Simulation summary

* O vacancy near the interface of HfO2/SiO2 on Si(001), 0.3 Å into the Si from interface 1, the upper (001) face of Si against SiO2, total charge 0, reaction: Si-Si + HF → Si-F + H-Si: RPBE (remark: one path at one site in one model; not checked against measurements) forward energy barrier 1.08 eV, E_TS − E_FS 1.55 eV, E_FS − E_IS -0.48 eV
* amorphous InGaZnO4 quenched at 270 K/ps, O atom (of a hydroxyl; neighbours Zn at 2.09 Å (which has 4 O), In at 2.28 Å (6 O), In at 2.52 Å (6 O); H at 0.977 Å; 0.98 Å from the defect) at interstitial H (charge +1; as a hydroxyl; nearest metals Zn at 2.4 Å, Zn at 2.6 Å, In at 2.7 Å, Ga at 3.0 Å and In at 3.0 Å): LAK ΔSCF on r2SCAN geometries (remark: a learned potential made the glass; includes a lasting rearrangement of the glass; without the cell's charged background, about 0.2 eV higher per unit of positive charge) oxygen 1s core-level binding energy minus its mean value in the film without defects 0.97 eV